First-principles data

- 3C-carborundum (F-43m), substitutional Mn impurity at the Si site, 3C polytype, charge -2, spin 5/2, about Td symmetry, nucleus: Mn with 4 C at 2.06 Å, part of the defect and with the most spin: HSE06 hybrid DFT (remark: transition-metal guests' couplings missed their lab check; the orbital term is left out, and may be large) principal ⁵⁵Mn hyperfine value (smallest in size) -73.8 MHz, principal ⁵⁵Mn hyperfine value (middle in size) -73.8 MHz, principal ⁵⁵Mn hyperfine value (largest in size) -73.8 MHz, core-polarization part of the isotropic ⁵⁵Mn hyperfine coupling -205 MHz
- gallium monoarsenide, substitutional Mn impurity at the Ga site, charge 0, spin 2, about C3v symmetry, nucleus: Mn with 4 As at 2.50 to 2.52 Å, part of the defect and with the most spin: HSE06 hybrid DFT (remark: transition-metal guests' couplings missed their lab check; the orbital term is left out, and may be large) principal ⁵⁵Mn hyperfine value (smallest in size) -71.5 MHz, principal ⁵⁵Mn hyperfine value (middle in size) -71.5 MHz, principal ⁵⁵Mn hyperfine value (largest in size) -84.4 MHz, core-polarization part of the isotropic ⁵⁵Mn hyperfine coupling -276 MHz